Simulation summary

hexagonal EuCu2Al3 (P6/mmm, No. 191), (10-10) surface | PET-MAD, on structures that it relaxed and DFT didn't (remark: on the EuAl side of (10−10), next to Al, Cu and Eu) | MLIP energy of adjacent coadsorbed N2 fragments (MLIP-relaxed structures) -0.90 eV